Simulation summary

Crystal; Case; Method; Remark; Result
F-covered TiN(100) at a coverage of 5.6 F atoms/nm², starting from the clean surface; reaction HF(g) → F(surface) + 1/2 H2(g), 0.71 nm² cell; rev-vdW-DF2//r2SCAN+rVV10; not checked against measurements; average reaction energy from zero to this coverage -1.50 eV
I-adsorbed Cu(100) (θ = 3.9 I/nm², initially adsorbate-free surface); reaction HI(g) → I(surface) + 1/2 H2(g), 1.01 nm² cell; rev-vdW-DF2//r2SCAN+rVV10; r2SCAN+rVV10 missed its lab check; average reaction energy from zero to this coverage -1.94 eV
Si0.5Ge0.5(100)-(2×1), with one H on each dimer atom, after replacing 6.5 H per nm² by F; reaction H(surface) + HF(g) → F(surface) + H2(g), 1.23 nm² cell; RPA@PBEsol//r2SCAN+rVV10; "r2SCAN+rVV10 missed its lab check on metals; a rebuilt layer, which a real surface needn't reach; one random arrangement of the alloy"; average reaction energy from zero to this coverage -0.75 eV
reorganized amorphous Al2O3 surface with F after removal of 3.6 O/nm² and addition of 2 F in place of each; reaction O(surface) + 2 HF(g) → 2 F(surface) + H2O(g), 1.11 nm² cell; rev-vdW-DF2//r2SCAN+rVV10; "not checked against measurements; a rebuilt layer, which a real surface needn't reach; one patch of a glass that a learned potential made"; "average reaction energy from zero to this coverage -1.40 eV; mean reaction energy between 2.7 nm⁻² and this coverage -1.18 eV"
initially bare Si(100), with buckled dimers (p(2×2)), after adsorbing 8.5 H per nm²; reaction 1/2 H2(g) → H(surface), 1.18 nm² cell; r2SCAN+rVV10; "this method missed its lab check on metals; a rebuilt layer, which a real surface needn't reach"; "average reaction energy from zero to this coverage -0.88 eV; mean reaction energy between 6.8 nm⁻² and this coverage -0.10 eV"
initially bare NiAl(110), after adsorbing 4.3 I per nm²; reaction HI(g) → I(surface) + 1/2 H2(g), 0.92 nm² cell; RPBE//r2SCAN+rVV10; r2SCAN+rVV10 missed its lab check; average reaction energy from zero to this coverage -1.06 eV
AlN(0001), with NH2 on three in four of the top Al atoms and NH3 on the rest, after adsorbing 4.0 HF per nm²; reaction HF(g) → HF(surface, split or whole), 1.00 nm² cell; r2SCAN+rVV10; "not checked against measurements; the polar slab has an unscreened field"; "average reaction energy from zero to this coverage -1.79 eV; mean reaction energy between 2.0 nm⁻² and this coverage -1.93 eV"
β-phase Si3N4(0001) with 6.0 nm⁻² OH and 6.0 nm⁻² NH, with 2.0 nm⁻² OH exchanged for Cl; reaction OH(surface) + HCl(g) → Cl(surface) + H2O(g), 1.50 nm² cell; rev-vdW-DF2//r2SCAN+rVV10; "not checked against measurements; the starting surface has a lower form"; "average reaction energy from zero to this coverage 0.23 eV; mean reaction energy between 0.7 nm⁻² and this coverage 0.20 eV"
Br-adsorbed Pt(111) (θ = 5.0 Br/nm², initially adsorbate-free surface); reaction Br(g) → Br(surface), 0.80 nm² cell; r2SCAN+rVV10; "this method missed its lab check; r2SCAN+rVV10's magnetism here may be an artefact"; average reaction energy from zero to this coverage -2.80 eV
initially bare bixbyite In2O3(111), after replacing 1.7 O per nm² by S; reaction O(surface) + 1/2 S2(g) → S(surface) + 1/2 O2(g), 1.78 nm² cell; RPBE//r2SCAN+rVV10; not checked against measurements; average reaction energy from zero to this coverage 0.49 eV
initially bare amorphous InGaZnO4 surface after substitution of 2 F for each of 7.7 O atoms per nm²; reaction O(surface) + F2(g) → 2 F(surface) + 1/2 O2(g), 1.16 nm² cell; HSE06//r2SCAN+rVV10; "not checked against measurements; a rebuilt layer, which a real surface needn't reach; one patch of a glass that a learned potential made"; average reaction energy from zero to this coverage -4.70 eV
initially bare bixbyite Y2O3(111) surface after replacement of 3.1 O/nm² with Cl (2 Cl per O replaced); reaction O(surface) + Cl2(g) → 2 Cl(surface) + 1/2 O2(g), 1.94 nm² cell; r2SCAN+rVV10; "not checked against measurements; a rebuilt layer, which a real surface needn't reach"; average reaction energy from zero to this coverage -2.70 eV
rearranged form of bare monoclinic HfO2(001), after adsorbing 2.8 HBr per nm²; reaction HBr(g) → HBr(surface, split or whole), 1.05 nm² cell; r2SCAN+rVV10; not checked against measurements; "average reaction energy from zero to this coverage -2.17 eV; mean reaction energy between 0.9 nm⁻² and this coverage -1.78 eV"
initially clean monoclinic ZrO2(-111) with 10.5 HBr per nm² adsorbed; reaction HBr(g) → HBr(surface, split or whole), 1.33 nm² cell; rev-vdW-DF2//r2SCAN+rVV10; "not checked against measurements; a rebuilt layer, which a real surface needn't reach"; "average reaction energy from zero to this coverage -0.84 eV; mean reaction energy between 6.8 nm⁻² and this coverage -0.09 eV"
initially clean NiSi(010) (Pnma setting, b the shortest axis) after adsorption of 14.2 H/nm²; reaction H(g) → H(surface), 1.13 nm² cell; RPBE//r2SCAN+rVV10; "not checked against measurements; a rebuilt layer, which a real surface needn't reach; the starting surface has a lower form"; average reaction energy from zero to this coverage -2.41 eV
F-covered RuAl(110) at a coverage of 4.0 F atoms/nm², starting from the clean surface; reaction 1/2 F2(g) → F(surface), 1.00 nm² cell; rev-vdW-DF2//r2SCAN+rVV10; "r2SCAN+rVV10 missed its lab check; a rebuilt layer, which a real surface needn't reach; r2SCAN+rVV10's magnetism here may be an artefact"; "average reaction energy from zero to this coverage -3.75 eV; mean reaction energy between 1.0 nm⁻² and this coverage -3.83 eV"
anatase TiO2(101), initially without adsorbates, modified by swapping 5.2 O per square nanometre for 2 Cl apiece; reaction O(surface) + Cl2(g) → 2 Cl(surface) + 1/2 O2(g), 1.16 nm² cell; r2SCAN+rVV10; not checked against measurements; average reaction energy from zero to this coverage -0.17 eV
hydroxylated rutile SnO2(110), with 4.7 terminal OH and 4.7 bridging OH per nm², after adsorbing 4.7 HCl per nm²; reaction HCl(g) → HCl(surface, split or whole), 1.29 nm² cell; HSE06//r2SCAN+rVV10; "not checked against measurements; sensitive to the slab's thickness"; "average reaction energy from zero to this coverage -0.90 eV; mean reaction energy between 3.1 nm⁻² and this coverage -0.86 eV"
rearranged form of fluorinated wurtzite ZnO(10-10), with F, after replacing 4.5 O per nm² by 2 F each; reaction O(surface) + F2(g) → 2 F(surface) + 1/2 O2(g), 1.34 nm² cell; rev-vdW-DF2//r2SCAN+rVV10; "not checked against measurements; a rebuilt layer, which a real surface needn't reach"; average reaction energy from zero to this coverage -4.06 eV
initially bare Al(110), after adsorbing 2.2 S per nm²; reaction 1/2 S2(g) → S(surface), 0.90 nm² cell; rev-vdW-DF2//r2SCAN+rVV10; r2SCAN+rVV10 missed its lab check; "average reaction energy from zero to this coverage -2.43 eV; mean reaction energy between 1.1 nm⁻² and this coverage -2.43 eV"
H-covered InP(110) at a coverage of 5.4 H atoms/nm², starting from the clean surface; reaction H(g) → H(surface), 1.47 nm² cell; rev-vdW-DF2//r2SCAN+rVV10; r2SCAN+rVV10 missed its lab check on metals; average reaction energy from zero to this coverage -2.60 eV
initially bare diamond(100), with symmetric dimers (2×1), after adsorbing 23.7 O per nm²; reaction O(g) → O(surface), 1.01 nm² cell; RPBE//r2SCAN+rVV10; "r2SCAN+rVV10 missed its lab check on metals; a rebuilt layer, which a real surface needn't reach; r2SCAN+rVV10's magnetism here may be an artefact"; average reaction energy from zero to this coverage -5.00 eV
S-adsorbed Ni(100) (θ = 1.0 S/nm², initially adsorbate-free surface); reaction 1/2 S2(g) → S(surface), 0.96 nm² cell; r2SCAN+rVV10; this method missed its lab check; average reaction energy from zero to this coverage -3.76 eV
initially bare Mo(100), after adsorbing 20.2 F per nm²; reaction HF(g) → F(surface) + 1/2 H2(g), 0.79 nm² cell; r2SCAN+rVV10; "this method missed its lab check; a rebuilt layer, which a real surface needn't reach; r2SCAN+rVV10's magnetism here may be an artefact"; average reaction energy from zero to this coverage -1.14 eV